Formula; Symmetry; Functional; Formation energy [eV/atom]
SnCdO2; P4mm; PBE+D3(BJ); -1.01